Crystal	System	Method	Remark	E<sub>a</sub> along the proposed path (from the adsorbed reactant) [eV]	Energy at the proposed path's maximum minus that of the non-interacting adsorbed products [eV]
C<sub>2</sub>H<sub>2</sub>* dissociation to 2 CH* on Ir(111) pre-covered with 3.9 C atoms/nm²	1.03 nm² surface supercell	rev-vdW-DF2	this method missed its lab check on clean surfaces' barriers; the search may have missed a lower arrangement of the layer; the barrier may be far too high, as the top wasn't joined to the reactant; no saddle, as the path falls straight to the products	0.86	1.06